FeSn2(BO3)2 (C2/m) | r2SCAN+U+rVV10 and HSE06 | static relative permittivity: 11.7
LaAg3Se3 (R-3) | r2SCAN+rVV10 | u_rms of Ag along c at 298 K: 0.145 Å | root-mean-square displacement of silver perpendicular to the c axis at 298 K: 0.155 Å | u_rms of La along c at 298 K: 0.106 Å | root-mean-square displacement of lanthanum perpendicular to the c axis at 298 K: 0.102 Å | u_rms of Se along c at 298 K: 0.116 Å | root-mean-square displacement of selenium perpendicular to the c axis at 298 K: 0.114 Å